Simulation summary

| formula | symmetry | method | theoretical direct band gap [eV] |
|---|---|---|---|
| rhombohedral RbLuSe2 | R-3m, No. 166 | DFT (PBE) | 2.54 |
| NaLi2F6 | C2/m | hybrid DFT (HSE06) | 3.40 |